First-principles data

Calculations on an α-In2Se3-type monolayer of AlInS2Se (S-Al-Se-In-S from the bottom) (the polar form is the one with its fourfold metal below, in a form that is polar, but stacked as AbBaC, on the polar form's lattice) with GGA-PBEsol (remark: not checked against measurements) yield an E − E_polar of -12.89 meV per 5-atom cell.
Calculations on an α-In₂Se₃-structured Ga₂Te₃ single layer (in a form with both metals fourfold, on its own relaxed lattice) with r²SCAN (remark: not checked against measurements; the gap closes away from the polar form, so it's sensitive to the k-mesh; the polar form is unstable) yield an E − E_polar of -146.24 meV per 5-atom cell.
Calculations on monolayer AlInSe₃ in the α-In₂Se₃ structure with atomic sequence Se–Al–Se–In–Se from bottom to top (reversed form (fourfold metal above) on the polar form's lattice, polar form being the one with its fourfold metal below) with r2SCAN+rVV10 (remark: not checked against measurements) yield an E − E_polar of 193.90 meV per 5-atom cell and a ΔV (vacuum above minus vacuum below) of 1.553 V.